Simulation summary

According to DFT-PBEsol, monoclinic YScIn2N4 [P2/m] (uniaxially strained by +1% along [100], zero transverse strain) has an E(ε) − E(0) of 0.976 meV per atom and a stress along the uniaxial loading direction (positive for tension) of 3.017 GPa. At the DFT-PBEsol level, MgPbO2 [P4/nmm] (+1.6% uniaxial strain along [001], other dimensions held) shows an E(ε) − E(0) of 0.060 meV per atom and a stress along the uniaxial loading direction (positive for tension) of 0.344 GPa. According to MACE-MPA-0 (machine-learned potential), orthorhombic ScZrGa2 [Pmmm] (biaxially strained by +2% in the (001) plane) has an E(ε) − E(0) of 7.965 meV per atom and an average in-plane stress (tensile positive) of 3.362 GPa. At the DFT-PBE level, a sheet of TlBr (+0.8% biaxial strain in its plane) shows an E(ε) − E(0) of 0.505 meV per atom and an average in-plane stress σ_2D (+ tensile, − compressive) of 0.199 N/m. According to MACE-MPA-0 (machine-learned potential), tetragonal Li2MnCoAs2 [P-4m2] (-1.6% uniaxial deformation along [100]) has an E(ε) − E(0) of 1.107 meV per atom and a stress along the uniaxial loading direction (positive for tension) of -1.475 GPa. According to DFT (LDA), trigonal InAlNSb [P3m1] (-2% uniaxial deformation along [0001]) (remark: doubtful) has an E(ε) − E(0) of 3.103 meV per atom. At the PET-MAD-S 1.6 (machine-learned potential) level, double perovskite LiSr2ReO6 [Fm-3m] (+1% uniaxial deformation along [111]) shows an E(ε) − E(0) of 0.650 meV per atom and a stress along the uniaxial loading direction (positive for tension) of 1.780 GPa. According to PET-OMat-S (machine-learned potential), KBe2BO3F2 [R32] (-0.8% uniaxial strain along [11-20]) has an E(ε) − E(0) of 0.506 meV per atom and a stress along the uniaxial loading direction (positive for tension) of -1.581 GPa.